{"formula": "LaCrTeO₆", "sg": "P3̄1c", "case": "uniaxial strain ε = +1.5% along [112̄0]", "xc": "DFT-PBEsol", "volume [Å^3/atom]": 13.3}